As measured, SnSe (Pnma) has a formation enthalpy of -88.7 kJ/mol (298.15 K). SnSe (space group P-6m2) was studied in HSE06, where its E_form equals -0.25 eV per atom. Sn2Cd2SeS3 (space group I4/mmm) was studied in rSCAN (remark: doubtful: it includes the strain energy of another functional's geometry), where its E_form equals -0.52 eV per atom. Ca5S4Se (space group C2/m) was studied in r²SCAN, where its E_form equals -2.43 eV per atom. Within PBEsol, Hg5SeTe4 (space group I-4m2) is found to have an E_form of -0.15 eV per atom. Pb2HfBaO6 (space group P4mm) was studied in WC (remark: doubtful: it includes the strain energy of another functional's geometry), where its E_form equals -2.13 eV per atom. Within MACE-MPA-0 (machine-learned potential), Sr2P2O2Se3 (space group C2/m) is found to have an E_form of -1.52 eV per atom. Within r²SCAN, Mg4Cd3SSe6 (space group Cm) is found to have an E_form of -1.17 eV per atom. Ga2CoSc2 (space group Amm2) was studied in MACE-MPA-0 (machine-learned potential), where its E_form equals -0.53 eV per atom.